Calculated properties

Q: What does HSE06 on r²SCAN geometries give for one Ag interstitial in organosilicate glass (SiCOH) with one CH3 per Si (charge +1, mean over cells) (remark: not checked against measurements; the glass is a bond-switching model; a lower path may be missing)?
A: The activation barrier for moving 10 Å from the ground-state site is 0.65 eV.

Task: estimate the HSE06 on r²SCAN geometries result for an added Na atom in a-GeS₂ (charge +1, mean over cells) (remark: not checked against measurements; a learned potential made the glass; the guest binds to a flaw of the glass in some cells).
Answer: activation barrier for moving 10 Å from the ground-state site 0.38 eV

Q: What does HSE06 on r²SCAN geometries give for an extra Ca atom in borosilicate glass with four B to 15 Si (charge +2, mean over cells) (remark: not checked against measurements; the glass is a bond-switching model)?
A: The activation barrier for moving 10 Å from the ground-state site is 1.15 eV.

Task: estimate the r2SCAN meta-GGA result for an added Mo atom in a-Hf₂Si₂O₅N₂ (charge 0, mean over cells) (remark: not checked against measurements; a learned potential made the glass).
Answer: activation barrier for moving 10 Å from the ground-state site 2.57 eV

Q: What does PBEsol on r²SCAN geometries give for an added Pt atom in a-Al₂O₃ (charge 0, mean over cells) (remark: not checked against measurements; a learned potential made the glass)?
A: The activation barrier for moving 10 Å from the ground-state site is 3.07 eV.

Task: estimate the PBEsol on r²SCAN geometries result for interstitial Ir in a-SiOₓ with stoichiometry parameter x = 1.75 (charge 0, mean over cells) (remark: not checked against measurements; the glass is a bond-switching model).
Answer: activation barrier for moving 10 Å from the ground-state site 2.73 eV

Task: estimate the DD-PBE0 on r²SCAN geometries result for an added Ni atom in a-InGaZnO₄ (charge +2, mean over cells) (remark: not checked against measurements; a learned potential made the glass).
Answer: activation barrier for moving 10 Å from the ground-state site 2.21 eV

Task: estimate the r²SCAN+rVV10 on r²SCAN geometries result for an extra Co atom in amorphous Al3O3N (charge +1, mean over cells) (remark: not checked against measurements; a learned potential made the glass; a lower path may be missing).
Answer: activation barrier for moving 10 Å from the ground-state site 2.30 eV

Task: estimate the r²SCAN+rVV10 on r²SCAN geometries result for an added Ir atom in a-Hf₂Si₂O₅N₂ (charge +1, mean over cells) (remark: not checked against measurements; a learned potential made the glass; a lower path may be missing).
Answer: activation barrier for moving 10 Å from the ground-state site 3.17 eV

Task: estimate the DD-PBE0 on r²SCAN geometries result for an added W atom in a-Al₃O₃N (charge +3, mean over cells) (remark: not checked against measurements; a learned potential made the glass; an electronic state is unsure).
Answer: activation barrier for moving 10 Å from the ground-state site 5.00 eV

Task: estimate the DD-PBE0 on r²SCAN geometries result for an extra Rh atom in amorphous silicon oxycarbide with 9% C and no H (charge 0, mean over cells) (remark: not checked against measurements; the glass is a bond-switching model).
Answer: activation barrier for moving 10 Å from the ground-state site 1.94 eV

Task: estimate the r2SCAN meta-GGA result for an added Mo atom in a-GeS₂ (charge +1, mean over cells) (remark: not checked against measurements; a learned potential made the glass; the guest binds to a flaw of the glass in some cells; a lower path may be missing; charge or spin leaves the guest in some cells).
Answer: activation barrier for moving 10 Å from the ground-state site 2.62 eV

Q: What does DD-PBE0 on r²SCAN geometries give for an added In atom in a-La₂O₃ (charge +1, mean over cells) (remark: not checked against measurements; a learned potential made the glass; a lower path may be missing; the glass settles at the lowest site, which raises the barrier)?
A: The activation barrier for moving 10 Å from the ground-state site is 3.30 eV.

Q: What does PBEsol on r²SCAN geometries give for an added Mg atom in a-ZrSiO₄ (charge +2, mean over cells) (remark: not checked against measurements; a learned potential made the glass)?
A: The activation barrier for moving 10 Å from the ground-state site is 1.85 eV.

Q: What does DD-PBE0 on r²SCAN geometries give for an extra Ru atom in porous organosilicate glass (SiCOH) with two methyl groups to three Si (charge +1, mean over cells) (remark: not checked against measurements; the glass is a bond-switching model)?
A: The activation barrier for moving 10 Å from the ground-state site is 0.73 eV.

Task: estimate the PBEsol on r²SCAN geometries result for an interstitial Y atom in a-SiC:H with 42% H (charge +1, mean over cells) (remark: not checked against measurements; the glass is a bond-switching model; a lower path may be missing).
Answer: activation barrier for moving 10 Å from the ground-state site 2.81 eV

Task: estimate the HSE06 on r²SCAN geometries result for interstitial Co in Si-rich a-SiN:H (13 at.% H) (charge 0, mean over cells) (remark: not checked against measurements; the glass is a bond-switching model; charge or spin leaves the guest in some cells; an electronic state is unsure; a lower path may be missing).
Answer: activation barrier for moving 10 Å from the ground-state site 2.42 eV

Q: What does PBEsol on r²SCAN geometries give for an extra Ti atom in amorphous SiO2 (charge 0, mean over cells) (remark: not checked against measurements; a learned potential made the glass; may be too low, as a lower state was found; a lower path may be missing; an electronic state is unsure; a saddle is unconfirmed)?
A: The activation barrier for moving 10 Å from the ground-state site is 2.87 eV.